Calculated properties

Calculations on the (001) surface of In (Fm-3m) (14.4 Å film) with PBE+rVV10L yield a work function of 3.97 eV. When In (I4/mmm) is measured, the work function is 4.1 eV (approximate). With PBE, we obtain for a CoAg(11-20) slab (P-6m2) (6.7 Å thick film) a work function of 4.07 eV. With PBE, we obtain for the (110) surface of TiMoN (I41md) (7.4 Å film) a work function of 3.03 eV. With r²SCAN+rVV10, we obtain for a LiMoC2(11-20) slab (R-3m) (9.2 Å thick film) a work function of 4.65 eV. Calculations on a FeB4(010) slab (Pnnm) (7.9 Å thick film) with r²SCAN+rVV10 (remark: doubtful) yield a work function of 5.75 eV. With WC, we obtain for a PtAu(11-20) slab (P-6m2) (9.7 Å thick film) a work function of 5.25 eV. Calculations on a (111)-oriented film of Fe (thickness ~10 Å, Ru replacing the outermost Fe atoms) with PBE (remark: doubtful) yield a work function of 5.05 eV. With PBE, we obtain for the (010) surface of Ta5NbC6 (C2/m) (9.5 Å film) a work function of 4.00 eV.